Calculated properties

Compound, Space group, System, Theory, Electronic DOS in a window of about ±0.4 eV centered on the Fermi energy [states/eV per atom]
hexagonal Al5W, P6322, -, AM05, 0.188
trigonal In2Au3PdCa2, P3m1, "Ba-on-Ca substitution (14-fold site), 1 out of 8", DFT (r2SCAN), 0.412